Computed values

We ran BLYP on Zn(Mg) in MgLaSn2 in I-42m (sublattice concentration 1/8) (remark: doubtful: it includes the strain energy of another functional's geometry) and found that its energy of substitution is 0.5 eV.

When neutral B(i) in Ba3Sr3AgZn2 in P31m (27-site supercell, all Δμ = 0 relative to the elemental phases) is calculated with GGA-PBEsol, the ΔEf is 1.1 eV.

When the (110) surface of CaY2Se4 in Imma (14.5 Å film) is calculated with r²SCAN+rVV10, the EA is 3.6 eV.

We ran HSE on MnOF2 in P21/c and found that its magnetization M is 1.0 Bohr magnetons per atom.

We ran r²SCAN+rVV10 on neutral S(Se) (site 2 of 2) in W3ReS4Se4 in Pmm2 (24-site supercell, all Δμ = 0 relative to the elemental phases) and found that its ΔEf is -0.6 eV.

We ran HSE on the (001) surface of Ag3Te2 in P-421m (20.5 Å film) and found that its density of states within about 0.2 eV of the Fermi energy is 0.574 states/eV per atom.

We ran HSE on the (110) surface of Zr2InAl in P4/mmm (4.3 Å film) and found that its density of states within about 0.2 eV of the Fermi energy is 1.283 states/eV per atom.

We ran DFT-LDA on a neutral C vacancy in Ti2C in P-3m1 (27-atom cell, Ti-rich) (remark: doubtful: it includes the strain energy of another functional's geometry) and found that its ΔEf is 0.9 eV.

We ran PBEsol+D3 on Al substituting for Si (next to 1 C) in Si6CGe5 in C222 (1 in 12) (remark: doubtful: it includes the strain energy of another functional's geometry) and found that its energy of substitution is 0.0 eV.

We ran r²SCAN on the (10-10) face of RhPd in P-3m1 (9.4-Å-thick slab) and found that its density of states within about 0.2 eV of the Fermi energy is 1.700 states/eV per atom.

We ran r²SCAN+rVV10 on the (11-20) face of Fe2CoNi in R3m (3.7-Å-thick slab) (remark: doubtful: it includes the strain energy of another functional's geometry) and found that its γ_surf is 2.6 J m-2.

When the (110) surface of TiPt in P4/mmm (13.8 Å film) is calculated with r²SCAN+SOC, the workfunction is 4.3 eV.

We ran GGA-PBEsol on neutral W(Nb) in NbW3 in P42/mmc (supercell size: 32 atoms) and found that its density of states within about 0.4 eV of the Fermi energy is 0.627 states/eV per atom.

We ran r²SCAN on the (0001) surface of Sc3Zr in P63/mmc (7.6 Å film) and found that its γ_surf is 1.4 J m-2.

We ran HSE03 on a neutral In vacancy (site 3 of 3) in KIn5S8 in C2/m (28-atom cell) and found that its total spin magnetic moment of the cell is 1 Bohr magnetons.

When Ti3Pt5Ag4 in Cm is calculated with DFT-LDA (remark: doubtful: it includes the strain energy of another functional's geometry), the formation energy from the elements is -0.3 eV atom⁻¹.

We ran GGA-PBEsol on neutral V(P) (site 4 of 6) in ordered Ga0.875Al0.125P in Pm (supercell size: 32 atoms) (remark: doubtful: the moment doesn't fit the electron count, so bands are partly filled on this k-mesh) and found that its total spin magnetic moment of the cell is 0.777 Bohr magnetons and its highest spin moment of any atom is 0.084 Bohr magnetons.

We ran MACE-MPA-0 (machine-learned potential) on Rh6CoPt2 in C2/m and found that its lowest optical phonon frequency at Γ (imaginary shown as negative) is 108.0 1/cm.

When a neutral Al vacancy in Co3AlSi5 in P-1 (36-atom cell) is calculated with r²SCAN, the density of states within about 0.4 eV of the Fermi energy is 0.483 states/eV per atom.

When a slab model of the (11-20) surface of NaAcTe2 (slab thickness ca. 9 Å, Miller indices {110} in the underlying cubic lattice, Bi substitution at the outermost Ac positions) is calculated with MS0, the EA is 3.9 eV.

When Pb(Y) in ordered YAs0.5Sb0.5 in R-3m (sublattice concentration 1/14) is calculated with PET-OMat-S (machine-learned potential), the energy of substitution is 3.3 eV.

When MgZn2Cd2HgTe6 in Cm is calculated with r²SCAN, the mean atomic volume is 33 A^3/atom.

We ran r²SCAN on neutral Cu(Ag) (site 2 of 4) in Ag7Cu2 in C2/m (supercell size: 27 atoms) (remark: doubtful) and found that its density of states within about 0.4 eV of the Fermi energy is 0.250 states/eV per atom.

We ran mBEEF on the (110) face of VGeO4 in I41md (4.4-Å-thick slab) and found that its magnetization M is 0.2 Bohr magnetons per atom.